Simulation summary

MgTi3N4 (I4/mmm), (100) surface by RPBE → E_ads(C) from RPBE 3.81 eV
trigonal Hf2TiN3(01-12) surface (P-3m1) by r2SCAN → γ_surf 1.59 J/m^2
tetragonal bismuth copper oxysulfide (P4/nmm) by an optimally tuned hybrid (PBE-based) → optimally tuned short-range exact-exchange fraction 24.4 %, Wannier spread Ω of the orbital used for tuning 0.72 Å²
tetragonal Ca5Pd2Sb(001) surface (I4/mcm) by RPBE (remark: on the Sb side of (001), S next to Ca, H to Ca and Sb) → dissociation barrier of adsorbed H2S (RPBE) 0.20 eV, RPBE transition-state energy for H2S dissociation -0.166 eV, dissociative chemisorption energy of H2S with fragments on neighbouring sites at the RPBE level -0.55 eV
rhombohedral Mg3Rh2Cd3 (R3m) by r2SCAN → magnetization M 0.00 μ_B/atom
β1-Cu3Al (Fm-3m), (110) surface by the study of adsorption in HSE06 (starting from r²SCAN's structures) → HSE06-calculated hydrogen adsorption energy ΔE_H -0.186 eV
orthorhombic Mg2AsN3 (Cmc21) by derived from HSE06, and from the study of self-trapping (r²SCAN, with the carrier's self-interaction removed), with any spin-orbit correction → computed separation of the self-trapped hole level from the CBM (any SOC correction included in the gap) 3.26 eV
β-gallia (C2/m) by r²SCAN+rVV10 → mass density 5.98 g/cm³, energy above the convex hull of competing phases -358 meV per atom, atomisation energy per atom 5.07 eV/atom; vs experimental value: density = 5.88 g/cm³ (β, X-ray density), cohesive energy = 4.94 eV per atom (heats of formation)